hydroxylated monoclinic ZrO$_2$($\bar{1}$11) surface (4.5 bridging OH/nm²), surface Zr atom (bonded to 6 O, and to N of the adsorbate; 1.5 Å below the adsorbate-free surface's top heavy atom) beside reacted Hf(NEtMe)4 (turned into C12H33HfN4 (with H from the slab, on O and Zr)), coverage = 0.75/nm2 / r2SCAN ΔSCF on r2SCAN+rVV10 geometries (remark: its lab check passed, but had no case like this; other products may be lower; less sure for a transition metal in a compound) / zirconium 3d5/2 core-electron binding energy shift (ΔCEBE) from the same level in the substrate 0.11 eV / initial-state part of BE(Zr 3d5/2) − BE(substrate Zr 3d5/2) 0.21 eV / ΔBE_final(Zr 3d5/2) vs. substrate peak -0.10 eV
(101) surface of α-cristobalite SiO$_2$ with a single-silanol density of 4.9 nm⁻², Zr atom (in C4H14N3Zr; bonded to 3 N, and to 2 O of the surface) of the adsorbed product of the step O-Zr(NMe2)3* + NH3 → O-Zr(NH2)(NMe2)2* + HNMe2 (earlier: Zr(NMe2)4 binds at O-H and loses NMe2 as HNMe2), coverage = 0.61/nm2 / HSE06 ΔSCF on r2SCAN+rVV10 geometries (remark: not checked against measurements; the product may have lower forms; less sure for a transition metal in a compound) / core-level Zr 3d5/2 binding-energy shift (relative to Zr bonded to 4 N in gaseous Zr(NMe2)4) 1.02 eV